crystal & symmetry & method & remark & result & expt. \\
\hline
Rb4BaAs2Se & I4/mcm & r2SCAN+rVV10 & or more & hole effective mass in the heaviest direction 50 m₀ & - \\
MnInAsSe & R3m & DFT-r2SCAN & - & hole effective mass in the heaviest direction 3.94 m₀; energy separation between the highest and second-highest valence bands at the VBM k-point 0.05 eV; smallest splitting between the lowest and next conduction bands near the conduction band minimum 1.09 eV; minimum splitting between the top two valence bands near the VBM 0.01 eV & - \\
AgZn2GaTe4 & No. 121 & r2SCAN+rVV10 & - & hole effective mass in the heaviest direction 0.53 m₀; energy separation between the highest and second-highest valence bands at the VBM k-point 0.04 eV; smallest splitting between the lowest and next conduction bands near the conduction band minimum 1.01 eV; minimum splitting between the top two valence bands near the VBM 0.00 eV; energy separation between the CBM and the opposite-spin conduction band edge 0.00 eV; depth of the highest opposite-spin valence state below the valence band maximum 0.00 eV & - \\
BaIn2Te4 & No. 40 & r2SCAN+rVV10 & - & hole effective mass in the heaviest direction 2.28 m₀; energy separation between the highest and second-highest valence bands at the VBM k-point 0.09 eV; smallest splitting between the lowest and next conduction bands near the conduction band minimum 0.76 eV; minimum splitting between the top two valence bands near the VBM 0.00 eV & - \\
Ca2TiO4 & No. 139 & a calculation of effective masses (r2SCAN on HSE06's structure, without spin-orbit coupling) & - & hole effective mass in the heaviest direction 2.19 m₀; energy separation between the highest and second-highest valence bands at the VBM k-point 0.37 eV; smallest splitting between the lowest and next conduction bands near the conduction band minimum 0.78 eV; minimum splitting between the top two valence bands near the VBM 0.25 eV & - \\
anatase TiO2 & I41/amd & DFT-r2SCAN & - & hole effective mass in the heaviest direction 2.20 m₀; energy separation between the highest and second-highest valence bands at the VBM k-point 0.20 eV; smallest splitting between the lowest and next conduction bands near the conduction band minimum 0.50 eV; minimum splitting between the top two valence bands near the VBM 0.00 eV & hole mass = 0.8 m_e (anatase, 298 K) \\
HfOS & No. 198 & r2SCAN+rVV10 & - & hole effective mass in the heaviest direction 1.26 m₀; energy separation between the highest and second-highest valence bands at the VBM k-point 0.00 eV; smallest splitting between the lowest and next conduction bands near the conduction band minimum 0.00 eV; minimum splitting between the top two valence bands near the VBM 0.00 eV; energy separation between the CBM and the opposite-spin conduction band edge 0.00 eV; depth of the highest opposite-spin valence state below the valence band maximum 0.00 eV & - \\
RbAg3TeSe & No. 12 & r2SCAN+rVV10 & - & hole effective mass in the heaviest direction 7.66 m₀; energy separation between the highest and second-highest valence bands at the VBM k-point 0.30 eV; smallest splitting between the lowest and next conduction bands near the conduction band minimum 1.05 eV; minimum splitting between the top two valence bands near the VBM 0.18 eV; max(⟨m_e*⟩, ⟨m_h*⟩) 0.44 m₀; e–h directional contrast 14.5 & - \\
Rb2AuSb & No. 63 & r2SCAN+rVV10 & - & hole effective mass in the heaviest direction 2.95 m₀; energy separation between the highest and second-highest valence bands at the VBM k-point 0.94 eV; smallest splitting between the lowest and next conduction bands near the conduction band minimum 0.36 eV; minimum splitting between the top two valence bands near the VBM 0.50 eV & - \\
ZnTiN2 & No. 26 & DFT-r2SCAN & - & hole effective mass in the heaviest direction 4.07 m₀; energy separation between the highest and second-highest valence bands at the VBM k-point 0.33 eV; smallest splitting between the lowest and next conduction bands near the conduction band minimum 0.01 eV; minimum splitting between the top two valence bands near the VBM 0.00 eV; max(⟨m_e*⟩, ⟨m_h*⟩) 1.36 m₀; electron–hole mass asymmetry (larger mean mass divided by smaller) 1.07 & - \\
orthorhombic Sr2Si & - & r2SCAN+rVV10 & - & hole effective mass in the heaviest direction 2.60 m₀; energy separation between the highest and second-highest valence bands at the VBM k-point 0.02 eV; smallest splitting between the lowest and next conduction bands near the conduction band minimum 0.70 eV; minimum splitting between the top two valence bands near the VBM 0.00 eV; max(⟨m_e*⟩, ⟨m_h*⟩) 0.70 m₀; e–h directional contrast 3.7 & - \\
KSnAs3O6 & No. 146 & DFT-r2SCAN & - & hole effective mass in the heaviest direction 11.24 m₀; energy separation between the highest and second-highest valence bands at the VBM k-point 0.37 eV; smallest splitting between the lowest and next conduction bands near the conduction band minimum 0.43 eV; minimum splitting between the top two valence bands near the VBM 0.24 eV; energy separation between the CBM and the opposite-spin conduction band edge 0.00 eV; depth of the highest opposite-spin valence state below the valence band maximum 0.00 eV & - \\
β-Ga2Se3 & Cc & r2SCAN+rVV10 & - & hole effective mass in the heaviest direction 4.15 m₀; energy separation between the highest and second-highest valence bands at the VBM k-point 0.23 eV; smallest splitting between the lowest and next conduction bands near the conduction band minimum 0.43 eV; minimum splitting between the top two valence bands near the VBM 0.15 eV & - \\
NbS2Br2 & No. 12 & r2SCAN+rVV10 & - & hole effective mass in the heaviest direction 10.1 m₀; energy separation between the highest and second-highest valence bands at the VBM k-point 1.07 eV; smallest splitting between the lowest and next conduction bands near the conduction band minimum 0.49 eV; minimum splitting between the top two valence bands near the VBM 0.73 eV; energy separation between the CBM and the opposite-spin conduction band edge 0.00 eV; depth of the highest opposite-spin valence state below the valence band maximum 0.00 eV & - \\
KTe2O6 & C2/m & DFT-r2SCAN & - & hole effective mass in the heaviest direction 11.95 m₀; energy separation between the highest and second-highest valence bands at the VBM k-point 0.15 eV; smallest splitting between the lowest and next conduction bands near the conduction band minimum 0.69 eV; minimum splitting between the top two valence bands near the VBM 0.01 eV; energy separation between the CBM and the opposite-spin conduction band edge 0.00 eV; depth of the highest opposite-spin valence state below the valence band maximum 0.00 eV & - \\
NaPbOCl & No. 129 & r2SCAN+rVV10 & - & hole effective mass in the heaviest direction 7.18 m₀; energy separation between the highest and second-highest valence bands at the VBM k-point 1.04 eV; smallest splitting between the lowest and next conduction bands near the conduction band minimum 0.28 eV; minimum splitting between the top two valence bands near the VBM 0.65 eV; avg. intralayer electron eff. mass 0.42 m₀ & - \\
InTeBr & P21/c & r2SCAN+rVV10 & - & hole effective mass in the heaviest direction 2.09 m₀; energy separation between the highest and second-highest valence bands at the VBM k-point 0.38 eV; smallest splitting between the lowest and next conduction bands near the conduction band minimum 0.00 eV; minimum splitting between the top two valence bands near the VBM 0.24 eV; avg. intralayer electron eff. mass 0.65 m₀ & - \\
cubic Ag2O & Pn-3m & DFT-r2SCAN & - & hole effective mass in the heaviest direction 1.13 m₀; energy separation between the highest and second-highest valence bands at the VBM k-point 0.00 eV; smallest splitting between the lowest and next conduction bands near the conduction band minimum 2.23 eV; minimum splitting between the top two valence bands near the VBM 0.00 eV; energy separation between the CBM and the opposite-spin conduction band edge 0.00 eV; depth of the highest opposite-spin valence state below the valence band maximum 0.00 eV & - \\
ReAlSi & No. 63 & DFT-r2SCAN & - & hole effective mass in the heaviest direction 19.44 m₀; hole density-of-states effective mass 0.76 m₀; energy separation between the highest and second-highest valence bands at the VBM k-point 0.79 eV; minimum splitting between the top two valence bands near the VBM 0.71 eV; e–h directional contrast 30.6; max(⟨m_e*⟩, ⟨m_h*⟩) 0.47 m₀ & - \\
GaSi2P & No. 25 & DFT-r2SCAN & - & hole effective mass in the heaviest direction 0.54 m₀; energy separation between the highest and second-highest valence bands at the VBM k-point 0.02 eV; smallest splitting between the lowest and next conduction bands near the conduction band minimum 0.15 eV; minimum splitting between the top two valence bands near the VBM 0.00 eV; energy separation between the CBM and the opposite-spin conduction band edge 0.00 eV; depth of the highest opposite-spin valence state below the valence band maximum 0.00 eV & - \\
InAlSe3 & No. 36 & r2SCAN+rVV10 & - & hole effective mass in the heaviest direction 2.68 m₀; energy separation between the highest and second-highest valence bands at the VBM k-point 0.41 eV; smallest splitting between the lowest and next conduction bands near the conduction band minimum 0.99 eV; minimum splitting between the top two valence bands near the VBM 0.03 eV; energy separation between the CBM and the opposite-spin conduction band edge 0.00 eV; depth of the highest opposite-spin valence state below the valence band maximum 0.00 eV & - \\
PbGa2O4 & Ama2 & DFT-r2SCAN & - & hole effective mass in the heaviest direction 20.3 m₀; energy separation between the highest and second-highest valence bands at the VBM k-point 0.52 eV; smallest splitting between the lowest and next conduction bands near the conduction band minimum 1.02 eV; minimum splitting between the top two valence bands near the VBM 0.24 eV & - \\
NiCr2S4 & No. 12 & r2SCAN+rVV10 & - & hole effective mass in the heaviest direction 3.61 m₀; energy separation between the highest and second-highest valence bands at the VBM k-point 0.25 eV; smallest splitting between the lowest and next conduction bands near the conduction band minimum 0.26 eV; minimum splitting between the top two valence bands near the VBM 0.10 eV & - \\
HfS3 & No. 11 & r2SCAN+rVV10 & - & hole effective mass in the heaviest direction 4.95 m₀; energy separation between the highest and second-highest valence bands at the VBM k-point 0.22 eV; smallest splitting between the lowest and next conduction bands near the conduction band minimum 0.64 eV; minimum splitting between the top two valence bands near the VBM 0.01 eV; energy separation between the CBM and the opposite-spin conduction band edge 0.00 eV; depth of the highest opposite-spin valence state below the valence band maximum 0.00 eV & - \\
BaGa2Ge2O8 & C2/c & DFT-r2SCAN & or more & hole effective mass in the heaviest direction 50 m₀ & - \\
Ba2TiO4 & No. 139 & a calculation of effective masses (r2SCAN on HSE06's structure, without spin-orbit coupling) & - & hole effective mass in the heaviest direction 1.86 m₀; energy separation between the highest and second-highest valence bands at the VBM k-point 0.70 eV; smallest splitting between the lowest and next conduction bands near the conduction band minimum 0.86 eV; minimum splitting between the top two valence bands near the VBM 0.40 eV & - \\
zinc-blende ZnS & F-43m & DFT-r2SCAN & - & hole effective mass in the heaviest direction 0.757 m₀; energy separation between the highest and second-highest valence bands at the VBM k-point 0.00 eV & hole mass = 0.59 m_e (zincblende, 300 K) \\
Tl2PtSiSe4 & No. 140 & r2SCAN+rVV10 & - & hole effective mass in the heaviest direction 1.002 m₀; energy separation between the highest and second-highest valence bands at the VBM k-point 0.51 eV; max(⟨m_e*⟩, ⟨m_h*⟩) 0.46 m₀; e–h directional contrast 14.4 & - \\
GaOBr & No. 29 & r2SCAN+rVV10 & - & hole effective mass in the heaviest direction 12.75 m₀; energy separation between the highest and second-highest valence bands at the VBM k-point 0.20 eV; avg. intralayer electron eff. mass 0.37 m₀ & - \\
TlFeS2 & No. 12 & DFT-r2SCAN & - & hole effective mass in the heaviest direction 8.02 m₀; energy separation between the highest and second-highest valence bands at the VBM k-point 0.26 eV; smallest splitting between the lowest and next conduction bands near the conduction band minimum 0.00 eV; minimum splitting between the top two valence bands near the VBM 0.06 eV & - \\
Sb2OS2 & No. 11 & DFT-r2SCAN & - & hole effective mass in the heaviest direction 37.56 m₀; energy separation between the highest and second-highest valence bands at the VBM k-point 0.19 eV; smallest splitting between the lowest and next conduction bands near the conduction band minimum 0.00 eV; minimum splitting between the top two valence bands near the VBM 0.08 eV; mean intralayer effective mass of holes with the r²SCAN functional 0.10 m₀ & - \\
Tl5Se2Br & No. 140 & r2SCAN+rVV10 & - & hole effective mass in the heaviest direction 0.38 m₀; energy separation between the highest and second-highest valence bands at the VBM k-point 0.22 eV; smallest splitting between the lowest and next conduction bands near the conduction band minimum 0.41 eV; minimum splitting between the top two valence bands near the VBM 0.15 eV & - \\